compound & case & functional & remark & result \\
\hline
the reaction Ru(chd)(CO)3* → Ru(CO)3* + chd* on Ru(10-11) & chd: 1,3-cyclohexadiene & harmonic transition-state theory on optB88-vdW//rev-vdW-DF2 & the same calculation in rev-vdW-DF2 missed its lab check on barriers; a ligand is bound by another atom than usual; the saddle has no imaginary mode on a rigid slab; the barrier may be too low, as DFT didn't follow the whole path; an earlier saddle may be higher & log10 of the reverse rate coefficient in s⁻¹ per surface site at 300 °C, for unit coverages of the reacting species 8.0 \\
step CuCl* + B* ⟶ BCl* + Cu* on the Cu(111) slab & - & harmonic transition-state theory on RPBE//rev-vdW-DF2 & the saddle is only one stage's, and another may be higher; DFT didn't follow the whole path & log10 of the reverse rate coefficient in s⁻¹ per surface site at 300 °C, for unit coverages of the reacting species 2.1 \\
iodine transfer from adsorbed SiF$_3$I to the Si-terminated (10$\bar{1}$1) surface of hexagonal MoSi$_2$ to form adsorbed SiF$_3$ & - & harmonic transition-state theory on r2SCAN+rVV10//rev-vdW-DF2 & the same calculation in rev-vdW-DF2 missed its lab check on barriers; the surface itself rearranges & log10 of the reverse rate coefficient in s⁻¹ per surface site at 300 °C, for unit coverages of the reacting species -2.8 \\
reaction Ti(CH3CH(CH3)O)2* + H* → Ti(CH3CH(CH3)O)* + CH3CH(CH3)OH* on Si-terminated C49-TiSi2(021) (axes a < c < b) & - & harmonic transition-state theory on rev-vdW-DF2 & this method missed its lab check on barriers; only an estimate, as no saddle converged & log10 of the reverse rate coefficient in s⁻¹ per surface site at 300 °C, for unit coverages of the reacting species 9.6 \\
the reaction H2* → 2 H* on Rh(111) precovered with 3.0 PF3 per nm² & 1.01 nm² cell & harmonic transition-state theory on r2SCAN+rVV10//rev-vdW-DF2 & the same calculation in rev-vdW-DF2 missed its lab check on clean surfaces' barriers; the slab's lower magnetic state isn't used & log10 of the reverse rate coefficient in s⁻¹ per surface site at 300 °C, for unit coverages of the reacting species 8.6; log10 of the unblocked reaction probability per gas-surface encounter at 300 °C (no blocking by the layer) 0.0 \\
MoO$_2$(a) → MoO(a) + O(a) on the Mo(321) surface with a preadsorbed silicon density of 16.2 atoms/nm² & slab cell with a surface area of 1.11 nm² & harmonic transition-state theory on RPBE//rev-vdW-DF2 & the barrier may be far too high, as the path may not begin at the reactant's lowest pose; the saddle has no imaginary mode on a rigid slab & log10 of the reverse rate coefficient in s⁻¹ per surface site at 300 °C, for unit coverages of the reacting species -0.9 \\
the reaction Mo(HN(CH3)2)N* → MoN* + HN(CH3)2* on Mo/N-terminated β-Mo2N(001) & - & harmonic transition-state theory on RPBE//rev-vdW-DF2 & - & log10 of the reverse rate coefficient in s⁻¹ per surface site at 300 °C, for unit coverages of the reacting species 9.4 \\
the reaction SiI2OCH3* → SiIOCH3* + I* on Si-terminated TaSi2(10-12) & - & harmonic transition-state theory on RPBE//rev-vdW-DF2 & a pose with a barely broken bond is lower; the surface itself rearranges & log10 of the reverse rate coefficient in s⁻¹ per surface site at 300 °C, for unit coverages of the reacting species 8.9 \\
the reaction Co(cyclo[CCHCHCHCH])(CO)2* → Co(CO)2* + cyclo[CCHCHCHCH]* on Co/Si-terminated CoSi(100) & - & harmonic transition-state theory on r2SCAN+rVV10//rev-vdW-DF2 & the same calculation in rev-vdW-DF2 missed its lab check on barriers; the barrier may be far too high, as the path may not begin at the reactant's lowest pose; only an estimate, as no saddle converged; the slab's lower magnetic state isn't used & log10 of the reverse rate coefficient in s⁻¹ per surface site at 300 °C, for unit coverages of the reacting species 5.7 \\
CCH$_2$CH$_2$CCCHCHC(ads) → CCH$_2$CH$_2$C(ads) + CCHCHC(ads) on O-covered Ir(111), initial O coverage 5.8 atoms nm⁻² & slab cell with a surface area of 1.03 nm² & harmonic transition-state theory on optB88-vdW//rev-vdW-DF2 & the same calculation in rev-vdW-DF2 missed its lab check on clean surfaces' barriers; the barrier may be too high, as the path starts above the reactants' lowest state; the layer rearranges into a higher form than its reference, and a lower one may exist & log10 of the reverse rate coefficient in s⁻¹ per surface site at 300 °C, for unit coverages of the reacting species 0.1 \\
H$_2$O_ad + O_ad → 2 OH_ad on the mixed N–Ti termination of TiN(100) & - & harmonic transition-state theory on optB88-vdW//rev-vdW-DF2 & the same calculation in rev-vdW-DF2 missed its lab check on barriers & log10 of the reverse rate coefficient in s⁻¹ per surface site at 300 °C, for unit coverages of the reacting species 6.6 \\
the reaction Hf(N(CH3)2)3(NH2)* → Hf(N(CH3)2)3* + NH2* on Hf/N-terminated HfN(100) & - & harmonic transition-state theory on RPBE//rev-vdW-DF2 & the program warned about an electronic state & log10 of the reverse rate coefficient in s⁻¹ per surface site at 300 °C, for unit coverages of the reacting species 9.5 \\
surface reaction CH$_3$CHO_ads → CH$_3$CO_ads + H_ads on CoAl(110), Al/Co termination & - & harmonic transition-state theory on r2SCAN+rVV10//rev-vdW-DF2 & the same calculation in rev-vdW-DF2 missed its lab check on barriers; the slab's lower magnetic state isn't used & log10 of the reverse rate coefficient in s⁻¹ per surface site at 300 °C, for unit coverages of the reacting species 6.5; reactive sticking coefficient at 300 °C (log10) 0.0 \\
reaction Al(CH3)3Cl* + TiCpCl2* → Ti(CH3)CpCl2* + Al(CH3)2Cl* on Al-terminated γ-TiAl(110) & - & harmonic transition-state theory on RPBE//rev-vdW-DF2 & may include the slab's own magnetism; only an estimate, as no saddle converged & log10 of the reverse rate coefficient in s⁻¹ per surface site at 300 °C, for unit coverages of the reacting species 10.5 \\
step in which adsorbed Ta(CH3)3Cl2 and adsorbed AlCl3 react to give adsorbed Ta(CH3)3Cl and adsorbed AlCl4 on Al-terminated Al3Ta(110) & - & harmonic transition-state theory on RPBE//rev-vdW-DF2 & the barrier may be too low, as DFT didn't follow the whole path & log10 of the reverse rate coefficient in s⁻¹ per surface site at 300 °C, for unit coverages of the reacting species -1.1 \\
reaction BC* → B* + C* on Al/Sc-terminated Al3Sc(111) & - & harmonic transition-state theory on r2SCAN+rVV10//rev-vdW-DF2 & the same calculation in rev-vdW-DF2 missed its lab check on barriers; the surface itself rearranges; an adsorbed atom has sunk below the surface & log10 of the reverse rate coefficient in s⁻¹ per surface site at 300 °C, for unit coverages of the reacting species 6.6 \\
the reaction AlH(CH3)2Br* + TiBr3* → Al(CH3)2Br* + TiHBr3* on Al-terminated Al3Ti(110) & - & harmonic transition-state theory on RPBE//rev-vdW-DF2 & an adsorbate has partly split; the path may rise further; only an estimate, as no saddle converged; further bonds break past the saddle & log10 of the reverse rate coefficient in s⁻¹ per surface site at 300 °C, for unit coverages of the reacting species 4.8 \\
the reaction Ru(CH3)Cl3* → RuCl3* + CH3* on Al-terminated RuAl(100) & - & harmonic transition-state theory on rev-vdW-DF2 & this method missed its lab check on barriers; a bond is so stretched that an adsorbate may be little more than its pieces; further bonds break past the saddle & log10 of the reverse rate coefficient in s⁻¹ per surface site at 300 °C, for unit coverages of the reacting species 3.5 \\
the reaction CHCHC* → CHC* + CH* on Si-terminated PtSi(011) (axes b < a < c) & - & harmonic transition-state theory on r2SCAN+rVV10//rev-vdW-DF2 & the same calculation in rev-vdW-DF2 missed its lab check on barriers; the surface itself rearranges & log10 of the reverse rate coefficient in s⁻¹ per surface site at 300 °C, for unit coverages of the reacting species 0.3 \\
the reaction RhF6* + AlCl3* → RhF5* + AlCl3F* on Al/Rh-terminated RhAl(110) & - & harmonic transition-state theory on optB88-vdW//rev-vdW-DF2 & the same calculation in rev-vdW-DF2 missed its lab check on barriers; only an estimate, as no saddle converged & log10 of the reverse rate coefficient in s⁻¹ per surface site at 300 °C, for unit coverages of the reacting species -22.4 \\
the reaction Co(CH2CHCH2)(CO)3* → Co(CH2CHCH2)(CO)2* + CO* on Si-terminated CoSi2(111) & - & harmonic transition-state theory on optB88-vdW//rev-vdW-DF2 & the same calculation in rev-vdW-DF2 missed its lab check on barriers & log10 of the reverse rate coefficient in s⁻¹ per surface site at 300 °C, for unit coverages of the reacting species -3.0; reactive sticking coefficient at 300 °C (log10) -4.2 \\
reaction AlH(acac)* → Al(acac)* + H* on Co(0001) & acac: acetylacetonate & harmonic transition-state theory on rev-vdW-DF2 & this method missed its lab check on barriers & log10 of the reverse rate coefficient in s⁻¹ per surface site at 300 °C, for unit coverages of the reacting species 12.1 \\
splitting of chemisorbed C$_2$H$_5$ into adsorbed CH$_3$CH and a hydrogen adatom on Si-terminated WSi$_2$(112) with the tetragonal structure & - & harmonic transition-state theory on r2SCAN+rVV10//rev-vdW-DF2 & the same calculation in rev-vdW-DF2 missed its lab check on barriers; the surface itself rearranges; the barrier may be too low, as DFT didn't follow the whole path & log10 of the reverse rate coefficient in s⁻¹ per surface site at 300 °C, for unit coverages of the reacting species 2.8 \\
dissociation of adsorbed SiH$_3$Br into SiH$_2$Br* and H* on Si-terminated NbSi$_2$(10$\bar{1}$2) & - & harmonic transition-state theory on RPBE//rev-vdW-DF2 & it probably has a faster way to split & log10 of the reverse rate coefficient in s⁻¹ per surface site at 300 °C, for unit coverages of the reacting species 8.9; reactive sticking coefficient at 300 °C (log10) -1.8 \\